Simulation summary

1. orthorhombic CBrN [Pmmn], at the lattice parameters of CClN: r2SCAN-L calculated VBM–CBM gap 4.7 eV
2. orthorhombic TiIrSi [Pnma]: MS1 calculated VBM–CBM gap 0.0 eV
3. rhombohedral Sc$_4$Pd$_3$ [R$\bar{3}$m]: HSE06 calculated VBM–CBM gap 0.0 eV
4. tetragonal Mn$_2$Pd$_3$Al [P4mm], antiferromagnetic order between adjacent (101) planes: PBEsol calculated VBM–CBM gap 0.0 eV